{"compound": "Fe3Ir(100)", "space_group": "Pmmn", "system": "film 4.0 angstroms in thickness", "method": "HISS", "remark": "doubtful: the result may owe much to the strain of another method's geometry", "E_vac − E_F [eV]": 4.91}
{"compound": "Au2CuGaSc4(11-20)", "space_group": "R-3m", "system": "film 7.0 angstroms in thickness", "method": "DFT-PBEsol", "E_vac − E_F [eV]": 3.84}
{"compound": "Rh3Ru", "system": "film, in (100) orientation,, ca. 8 Å thick, outermost ruthenium exchanged for osmium", "method": "v2-sregTM", "E_vac − E_F [eV]": 5.27}
{"compound": "In4SbSe3(100)", "space_group": "I4/mmm", "system": "film 5.9 angstroms in thickness", "method": "hybrid DFT (HSE06)", "remark": "doubtful", "E_vac − E_F [eV]": 4.39}
{"compound": "β-BMo(100)", "space_group": "Cmcm", "system": "film 9.4 angstroms in thickness", "method": "vdW-DF3-opt2", "E_vac − E_F [eV]": 4.70}
{"compound": "FeNb2Ta3(010)", "space_group": "Cmmm", "system": "film 13.5 angstroms in thickness", "method": "r2SCAN+rVV10", "E_vac − E_F [eV]": 4.74}
{"compound": "Au2CoLa5(100)", "space_group": "Pbam", "system": "film 13.5 angstroms in thickness", "method": "DFT (r2SCAN)", "E_vac − E_F [eV]": 2.62}
{"compound": "Cu3Au-type MnPd3(111)", "system": "film 8.9 angstroms in thickness", "method": "DFT (r2SCAN)", "E_vac − E_F [eV]": 4.71}
{"compound": "ZrNi2Si", "system": "(10-10) film, about 10 Å thick (on the ordered crystal's own axes)", "method": "optB88-vdW", "E_vac − E_F [eV]": 3.82}
{"compound": "Sr8Ag", "space_group": "I4/mmm", "system": "(001) surface, 6.6 Å film", "method": "WC", "E_vac − E_F [eV]": 1.32}
{"compound": "Ca2AlSi", "system": "(010) film, about 11 Å thick (on the ordered crystal's own axes)", "method": "hybrid DFT (HSE06)", "E_vac − E_F [eV]": 3.36}
{"compound": "CoIr2Ru(100)", "space_group": "I4/mmm", "system": "film 5.6 angstroms in thickness", "method": "hybrid DFT (HSE06)", "remark": "doubtful", "E_vac − E_F [eV]": 5.02}